Computed values

formula; symmetry; system; functional; result
CoSn; P21/m; on the lattice of AuSn; PBEsol; frequency of the lowest Γ-point optical mode (negative values denote imaginary frequencies) 38.85 cm^-1
Pb2TeSe6; C2/m; -; LDA; frequency of the lowest Γ-point optical mode (negative values denote imaginary frequencies) -103.9 cm^-1
CaNiC; P4₂/mmc, no. 131; -; HSE12s; frequency of the lowest Γ-point optical mode (negative values denote imaginary frequencies) 101.0 cm^-1
Hf3ZrRh2; P4/mmm; -; PET-MAD-S 1.6 (machine-learned potential); frequency of the lowest Γ-point optical mode (negative values denote imaginary frequencies) 57.40 cm^-1
PtAg₃; Pm3̄m, no. 221; (111) biaxial strain, ε = +2%; PBEsol; frequency of the lowest Γ-point optical mode (negative values denote imaginary frequencies) 107.6 cm^-1
BaHgSbH; P4/nmm; -; PBEsol; frequency of the lowest Γ-point optical mode (negative values denote imaginary frequencies) 39.93 cm^-1
InSiTe₂S; C2, no. 5; -; r²SCAN+D3(BJ); frequency of the lowest Γ-point optical mode (negative values denote imaginary frequencies) 41.58 cm^-1
Zr₆NiGa₂; P6̄2m, no. 189; at 6 gigapascals; HSE06; frequency of the lowest Γ-point optical mode (negative values denote imaginary frequencies) 111.2 cm^-1
CuBiO₄; I4̄, no. 82; -; PBEsol; frequency of the lowest Γ-point optical mode (negative values denote imaginary frequencies) 137.8 cm^-1
TaPd2; Immm; +3.6% biaxial strain in the (001) plane, other dimensions held; r²SCAN; frequency of the lowest Γ-point optical mode (negative values denote imaginary frequencies) 96.24 cm^-1
Sr₂Au; I4/mmm, no. 139; -; HSE06; frequency of the lowest Γ-point optical mode (negative values denote imaginary frequencies) 61.54 cm^-1
LaIr₅Al₂; I4/mmm, no. 139; using the LaPt₅Al₂ cell parameters; PET-OMat-S (machine-learned potential); frequency of the lowest Γ-point optical mode (negative values denote imaginary frequencies) 28.72 cm^-1
LaNiO₃; Imma, no. 74; [010], [001] shear strain component = +1.5%; r²SCAN; frequency of the lowest Γ-point optical mode (negative values denote imaginary frequencies) 59.58 cm^-1
HfW₃; P4/mmm, no. 123; -; PBEsol; "frequency of the lowest Γ-point optical mode (negative values denote imaginary frequencies) 131.1 cm^-1; phonon-limited basal-plane resistivity at 300 K 7.202 micro-ohm cm; ρc (phonon-limited, 300 K) 7.918 micro-ohm cm; electron-phonon interaction constant lambda 0.399; electron MFP at 300 K 10.23 nm"
Mn₃Pb; P6₃/mmc, no. 194; -; PBEsol; frequency of the lowest Γ-point optical mode (negative values denote imaginary frequencies) 21.11 cm^-1
SrAuCuSi₂; I4̄m2, no. 119; -; HSE06; frequency of the lowest Γ-point optical mode (negative values denote imaginary frequencies) 73.78 cm^-1
FrNa₂AsSe₄; I4̄2m, no. 121; -; LDA; frequency of the lowest Γ-point optical mode (negative values denote imaginary frequencies) 20.75 cm^-1
Ti₂SSe₃; C2/m, no. 12; -; rVV10; frequency of the lowest Γ-point optical mode (negative values denote imaginary frequencies) -55.66 cm^-1
In₃Al₂As₃Sb₂; R3m, no. 160; biaxially strained by +3% in the (101̄0) plane, cell otherwise fixed; MACE-MPA-0 (machine-learned potential); frequency of the lowest Γ-point optical mode (negative values denote imaginary frequencies) 28.11 cm^-1
YPd₂Ge₂; I4/mmm, no. 139; -; PBEsol; frequency of the lowest Γ-point optical mode (negative values denote imaginary frequencies) 80.14 cm^-1
Hf₂CSi; P6₃/mmc, no. 194; -; HSE06; frequency of the lowest Γ-point optical mode (negative values denote imaginary frequencies) 64.79 cm^-1
TiPdAl5; P4/mmm; -; PBEsol; frequency of the lowest Γ-point optical mode (negative values denote imaginary frequencies) 143.6 cm^-1
SrMgAg₂; R3̄m, no. 166; -; MACE-MPA-0 (machine-learned potential); frequency of the lowest Γ-point optical mode (negative values denote imaginary frequencies) 74.35 cm^-1
LiSbS₂; Pnma, no. 62; -; r²SCAN+D3(BJ); frequency of the lowest Γ-point optical mode (negative values denote imaginary frequencies) 16.59 cm^-1